DFT results

We ran r2SCAN+rVV10 on a free-standing HfO2 slab (parent phase: antipolar orthorhombic Pbca, orientation: (011), cation layers: 8) (indexed with a = 10.0 Å, b = 5.2 Å, c = 5.0 Å, no adsorbates) (remark: not checked against measurements) and found that its surface stress component parallel to the 7.25 Å lattice vector (positive = tensile) is 5.73 N/m, its τ⊥ (surface stress normal to the 7.25 Å cell edge, tension positive) is -0.80 N/m and its shear surface stress along the 7.25 Å cell edge (absolute value) is 1.78 N/m.